Task: estimate the r²SCAN+rVV10 result for RbNaCaCl$_{4}$ (P4$_{1}$22).
Answer: density 2.38 g/cm³, energy above competing phases 70 meV/atom and cohesive energy 3.78 eV/atom

Q: What does HSE06 give for K$_{7}$As$_{3}$ (R3m)?
A: The volume is 34.7 Å³ per atom.

Q: What does HSE06 give for Cs$_{2}$LiAlF$_{6}$ (P$\bar{3}$m1)?
A: The computed band gap is 9.38 eV.

Task: estimate the r²SCAN+U result for BaMnTeO$_{6}$ (Imma).
Answer: density 5.71 g/cm³ and energy above competing phases 96 meV/atom